First-principles data

| Formula | Case | Method | Shortest bond from adsorbate Cl to surface W [Å] |
|---|---|---|---|
| atomic Cl adsorbed on W(110), with half a layer of O in threefold hollows (2×1) | surface coverage 0.88 /nm² | RPBE | 2.50 |